| Compound | Space group | Theory | Computed band gap [eV] |
|---|---|---|---|
| Ti6Sn2As | P-62m | HSEsol | 0.0 |